Calculated properties

Within r²SCAN+rVV10//rev-vdW-DF2, the reaction Ru(acac)2(CO)2(g) + 2 H2(g) → Ru(s) + 9/2 C2H4(g) + 3 CO2(g) (acac: acetylacetonate) (remark: this method missed its lab check, putting depositions too far uphill) is found to have a reaction energy from total electronic energies of 2.55 eV, a Gibbs free energy change at 200 °C for gaseous reactants and products each at 1 bar of -0.93 eV, a Gibbs free energy change at 300 °C for gaseous reactants and products each at 1 bar of -1.65 eV and a Gibbs free energy change at 400 °C for gaseous reactants and products each at 1 bar of -2.35 eV.